{"formula": "melt-quenched amorphous InGaZnO4 (quench rate 270 K/ps)", "case": "13 O atoms (those within 4 Å of the defect) at an O vacancy holding one H (charge -1; as H on metal; the missing O was bonded to 2 In and 2 Ga; nearest metals Ga at 1.8 Å, Ga at 2.3 Å, In at 2.5 Å, Zn at 3.4 Å and In at 3.5 Å)", "xc": "DFT-r2SCAN", "remark": "not checked against measurements; a learned potential made the glass; the structure isn't a minimum in HSE06; it may ionize in a larger cell; metals trap two of the electrons, and in HSE06 such forms are almost never as stable as charge +1; includes a lasting rearrangement of the glass; without the cell's charged background, about 0.2 eV higher per unit of positive charge", "mean initial-state ΔEB(O 1s) relative to the same atoms with no defect [eV]": -0.16}